rev-vdW-DF2 gives the Al-terminated NiAl(100) slab with In substituted at one Al site 2.9 Å below the surface a z(In) − z(top atoms of clean surface) of -2.79 Å, a Δr(In) relative to the lattice site of 0.06 Å, a nearest In–Ni separation of 2.61 Å, a nearest In–Al separation of 2.89 Å, a Bader charge on In of 0.14 e and a max. host atom displacement of 0.18 Å.